Simulation summary

At the PBE level, Cu Σ5(310) GB + C shows an ideal work of adhesion of 2.35 J m-2, a solute segregation energy of -0.773 eV per solute, a segregation energy ΔE_seg for the least favourably bound solute atom of -0.773 eV and a GB expansion δz of 0.477 Å.
At the GGA-PBEsol level, the Pt-first type-A CoSi2 contact to 3 × 10²⁰ cm⁻³ doped Si with 2/3 monolayer of Al in atomic plane 0 shows an ideal work of adhesion of 2.63 J m-2 and a penetration of E_F into the bands of the slab of 0.00 eV.
According to GGA-PBEsol, WC/HfO2 (1.8 nm)/SiO2 (0.7 nm) with 1 Sc in the cap plane and 2 N in the oxygen plane has an ideal work of adhesion of 6.84 J m-2.
According to GGA-PBEsol, the Zr3Si5/Si interface with 1/3 ML Al in plane 1 and a doping concentration of 3 × 10²⁰ cm⁻³ has an ideal work of adhesion of 2.67 J m-2 and a penetration of E_F into the bands of the slab of 0.00 eV.
According to GGA-PBE, MoC on 2.1 nm HfO2 and 0.7 nm SiO2, oxygen plane with 3 vacant, contact plane with 4 vacant, second plane with 3 N and 1 O has an ideal work of adhesion of 8.29 J m-2.
According to GGA-PBEsol, the TiC-gated HfO2/SiO2 bilayer (2.8 nm/0.4 nm) containing 3 cap-plane Ta along with 3 O-plane and 4 contact-plane vacancies has an ideal work of adhesion of 10.4 J m-2.
At the GGA-PBE level, the TiN/1.8 nm HfO2/0.4 nm SiO2 gate stack with 3 N in the O layer and 4 Pt in the contact atomic layer shows an ideal work of adhesion of 3.42 J m-2.
At the GGA-PBEsol level, the ZrN electrode on 1.8-nm-thick HfO2 and 0.7-nm-thick SiO2 with 1 zirconium atom(s) in the capping plane, 3 nitrogen in the oxygen plane, 2 hafnium plus 2 scandium in the contact plane and 2 carbon in the second plane shows an ideal work of adhesion of 7.37 J m-2.
According to GGA-PBE, Ti Σ7(21-30) GB + 2Re has an ideal work of adhesion of 3.75 J m-2, a solute segregation energy of -1.13 eV per solute and a segregation energy ΔE_seg for the least favourably bound solute atom of -1.29 eV.
According to GGA-PBEsol, Sc3Si5/Si (Ca first, B fraction 3/3 in plane 2, doping 3 × 10²⁰ cm⁻³) has an ideal work of adhesion of 2.26 J m-2 and a penetration of E_F into the bands of the slab of 0.026 eV.
According to PBE, Ru (10-12) twin with Ta has an ideal work of adhesion of 5.59 J m-2, a Rice–Wang embrittling potency of -0.234 eV per solute, a segregation energy ΔE_seg for the least favourably bound solute atom of -0.784 eV and a GB expansion δz of 0.529 Å.
At the PBE level, Ag Σ5(310) GB + Sc shows an ideal work of adhesion of 1.59 J m-2, a segregation energy ΔE_seg for the least favourably bound solute atom of -0.456 eV and a GB expansion δz of 1.08 Å.
According to GGA-PBE, the Pt-first type-A NiSi2 contact to 2 × 10²⁰ cm⁻³ doped Si with 1/3 monolayer of Sb in atomic plane 0 has an ideal work of adhesion of 2.15 J m-2.
According to PBE, Cu Σ5(310) with B and V has an ideal work of adhesion of 2.95 J m-2, a solute segregation energy of -1.04 eV per solute and a Rice–Wang embrittling potency of -0.382 eV per solute.
At the GGA-PBE level, Cu Σ5(210) GB + B + Nb shows an ideal work of adhesion of 2.98 J m-2, a solute segregation energy of -1.69 eV per solute, a segregation energy ΔE_seg for the least favourably bound solute atom of -2.06 eV and a GB expansion δz of 0.951 Å.
At the GGA-PBE level, Ru (10-12) twin GB + Nb shows an ideal work of adhesion of 5.44 J m-2, a Rice–Wang embrittling potency of -0.040 eV per solute, a segregation energy ΔE_seg for the least favourably bound solute atom of -0.700 eV and a GB expansion δz of 0.532 Å.